Computed values

| compound | space group | functional | E_form [eV atom⁻¹] |
|---|---|---|---|
| La2Pt2Si3Ge | Amm2 | r2SCAN | -1.11 |